First-principles data

[r2SCAN] NaAg4Ga2 (100) surface (P42/mnm): surface energy = 0.69 J m⁻²
[r2SCAN] ScCu2 (211) surface (I4/mmm): surface energy = 1.74 J m⁻²
[r2SCAN] ScMn6Sn6 (10-10) surface (P6/mmm): surface energy = 0.94 J m⁻²
[r2SCAN] BeSiP2 (101) surface (I-42d): surface energy = 1.29 J m⁻²
[r2SCAN] SrNdCrO4 (100) surface (I4mm): surface energy = 1.36 J m⁻²
[r2SCAN] Ta6Mo (C2/m), (112) surface: surface energy = 2.65 J m⁻²
[r2SCAN] Ca3Zr2O7 (110) surface (Cmc21): surface energy = 1.16 J m⁻²
[r2SCAN] chalcopyrite BeSnAs2 (100) surface: surface energy = 0.85 J m⁻²
[r²SCAN+U] HgCr2O4 (Fd-3m), (100) surface: surface energy = 1.29 J m⁻²
[r2SCAN] MnIrBr6 (010) surface (C2/m): surface energy = 0.04 J m⁻²
[r²SCAN+rVV10] Zn2Sn2As3P (31-1) surface (C2) (remark: may be polar): surface energy = 0.93 J m⁻²
[r²SCAN+rVV10] Ba3Pb2(BO3)3Cl (C2221), (111) surface (remark: perhaps lowered by a distortion): surface energy = 0.77 J m⁻²
[r2SCAN] TiV2Cr (011) surface (Immm): surface energy = 2.27 J m⁻²
[r2SCAN] Cu3Ge (Pm-3m), (211) surface: surface energy = 1.21 J m⁻²
[r²SCAN+rVV10] V3Mn4Al (100) surface (Pmmm): surface energy = 2.31 J m⁻²
[r2SCAN] Ti5Si3N (11-22) surface (P63/mcm): surface energy = 2.10 J m⁻²
[r²SCAN+rVV10] La3SbO (111) surface (Pm-3m): surface energy = 1.03 J m⁻²
[r2SCAN] Ba3In3N5 (100) surface (C2/c): surface energy = 0.49 J m⁻²
[r2SCAN] Nd2Rh4Sn3 (Cmce), (110) surface: surface energy = 1.20 J m⁻²
[r²SCAN+rVV10] CsAuTe (010) surface (Pmma): surface energy = 0.33 J m⁻²
[r2SCAN] MgZn4O5 (310) surface (Cmc21): surface energy = 1.24 J m⁻²
[r2SCAN] W5Si3N (10-11) surface (P63/mcm) (remark: perhaps lowered by a distortion): surface energy = 1.75 J m⁻²
[r²SCAN+rVV10] Mg4CdTe5 (121) surface (I-4): surface energy = 0.59 J m⁻²
[r2SCAN] HoHfB4 (11-24) surface (P6/mmm): surface energy = 2.76 J m⁻²